Simulation summary

According to rev-vdW-DF2, the reaction ScCp2Cl* → ScCp2* + Cl* on Al/Sc-terminated Al3Sc(111) precovered with 10.3 H per nm² (2.03 nm² cell) has a Sc-Cl bond length in the transition state (breaking bond) of 3.32 Å, a ν‡ (magnitude of the imaginary frequency, fixed slab) of 58 cm⁻¹, a Bader charge on the adsorbate in the transition state (net) of -0.24 e and a ZPE correction to E_a,fwd of -0.01 eV.